First-principles data

compound; space group; functional; calculated least direct gap [eV]
Ba2MnTiO6; Fm-3m; HSE06; 2.82